Calculated properties

potassium scandium neptunium sulfide K3Sc2NpS6 (space group C2/m); DFT (r2SCAN); distance between the nearest scandium and sulfur atoms: 2.64 angstrom; distance between the nearest neptunium and sulfur atoms: 2.80 angstrom; distance between the nearest potassium and sulfur atoms: 3.09 angstrom
Tl3BiSc2Te6 (space group C2/m); r2SCAN+rVV10; energy above the convex hull: 6 meV/atom; cohesion energy: 3.58 eV atom⁻¹; ρ_calc: 7.16 g/cm³; spin-orbit-corrected formation energy per atom: -0.772 eV atom⁻¹
intermetallic Ca3CuGa2 (space group Pnma); DFT (r2SCAN); heat of formation: -0.37 eV atom⁻¹
Au4GeBi (space group F-43m); DFT (r2SCAN); mean Bader atomic volume of gold: 19.8 Å³; mean Bader atomic volume of germanium: 20.4 Å³; mean Bader atomic volume of bismuth: 23.9 Å³